First-principles data

Crystal, Symmetry, Case, Method, Remark, Result
Ag2V3S6Se, P-62m, -, SevenNet-0 (machine-learned potential), without LO-TO splitting, top optical phonon 400 cm-1
(100) Rb₂AgPS₄ surface, #2, d_slab = 11.5 Å, HSEsol, doubtful: it includes the strain energy of another functional's geometry, surface energy 0.23 J/m2
Sc4IrNiCu2, R-3m, -, v2-sregTM, -, density of states within about 0.4 eV of the Fermi level 0.674 states/eV per atom
SrRh2Sn2, P4/nmm, "(100) surface, 6.8 Å film", DFT-HSE06, doubtful: it includes the strain energy of another functional's geometry, surface energy 1.01 J/m2
Sr2PbO4-type Cd₂SnO₄, -, "Br_{O} (4-fold site), 1-in-16 replacement", DFT-HSE06, -, calculated widest gap near the Fermi level 1.526 eV; calculated gap between filled and empty levels 0.000 eV
(100) Rb₂MgCl₂I₂ surface, #139, d_slab = 7.6 Å, r2SCAN+rVV10, -, surface energy 0.30 J/m2
inverse perovskite Sc₃InN, -, "Ge_{In}, 1-in-7 replacement", DFT-HSE06, doubtful: it includes the strain energy of another functional's geometry, substitution energy -0.03 eV
Li₂TlMnBr₆, #2, -, DFT-PBEsol, -, shear modulus (Hill average) 7.72 GPa; Young's modulus (Hill average) 19.70 GPa; largest spin moment on one atom 3.715 μB; Poisson's ratio (Hill average) 0.276; longitudinal speed of sound in a polycrystal 2.376 km/s; transverse speed of sound in a polycrystal 1.322 km/s